Crystal, Symmetry, Case, Method, Remark, Result
rutile GeO2, -, germanium-site gallium, r2SCAN, -, "shortest Ga–O bond length, q = 0 1.89 Å; off-center displacement of Ga (charge state 0) 0.08 Å"
cubic Y2O3, "Ia-3, No. 206", "yttrium-site gallium, on the 8a site with 6 O neighbours at a mean 2.28 Å", HSE06, this charge state isn't settled, "shortest Ga–O bond length, q = 0 2.10 Å; off-center displacement of Ga (charge state 0) 0.01 Å; shortest Ga–O bond length, q = -2 2.54 Å; off-center displacement of Ga (charge state -2) 0.01 Å"
tetragonal PbTiO3, P4mm, Ga on Ti's site, DD-RSH-CAM, this charge state isn't settled, "shortest Ga–O bond length, q = +1 1.87 Å; off-center displacement of Ga (charge state +1) 0.13 Å; shortest Ga–O bond length, q = -1 1.82 Å; off-center displacement of Ga (charge state -1) 0.09 Å"
Y3Al5O12 garnet, -, yttrium-site gallium, HSE06, -, "shortest Ga–O bond length, q = +3 1.92 Å; off-center displacement of Ga (charge state +3) 0.69 Å; shortest Ga–O bond length, q = +2 1.97 Å; off-center displacement of Ga (charge state +2) 0.61 Å; shortest Ga–O bond length, q = +1 1.93 Å; off-center displacement of Ga (charge state +1) 0.68 Å"
rhombohedral BaTiO3, R3m, Ga on Ti's site, HSE06, -, "shortest Ga–O bond length, q = +1 1.86 Å; off-center displacement of Ga (charge state +1) 0.21 Å; shortest Ga–O bond length, q = -1 1.99 Å; off-center displacement of Ga (charge state -1) 0.06 Å"
MgAl2O4 spinel, -, magnesium-site gallium, r2SCAN, this charge state isn't settled, "shortest Ga–O bond length, q = 0 2.01 Å; off-center displacement of Ga (charge state 0) 0.00 Å"
zircon-type HfSiO4, -, silicon-site gallium, HSE06, this charge state isn't settled, "shortest Ga–O bond length, q = 0 1.75 Å; off-center displacement of Ga (charge state 0) 0.20 Å; shortest Ga–O bond length, q = -1 1.79 Å; off-center displacement of Ga (charge state -1) 0.00 Å; shortest Ga–O bond length, q = -3 1.80 Å; off-center displacement of Ga (charge state -3) 0.94 Å"
ordered Hf0.5Zr0.5O2, "Cmmm, No. 65", hafnium-site gallium, HSE06, this charge state isn't settled, "shortest Ga–O bond length, q = -3 2.28 Å; off-center displacement of Ga (charge state -3) 0.00 Å"
rutile TiO2, P42/mnm, Ga on Ti's site, DD-RSH-CAM, -, "shortest Ga–O bond length, q = +1 1.86 Å; off-center displacement of Ga (charge state +1) 0.29 Å; shortest Ga–O bond length, q = 0 1.92 Å; off-center displacement of Ga (charge state 0) 0.09 Å; shortest Ga–O bond length, q = -1 1.97 Å; off-center displacement of Ga (charge state -1) 0.00 Å"
cubic SrTiO3, -, strontium-site gallium, r2SCAN, -, "shortest Ga–O bond length, q = +1 1.96 Å; off-center displacement of Ga (charge state +1) 1.07 Å"
wurtzite ZnO, "P6_3mc, No. 186", zinc-site gallium, DD-RSH-CAM, -, "shortest Ga–O bond length, q = +1 1.85 Å; off-center displacement of Ga (charge state +1) 0.01 Å"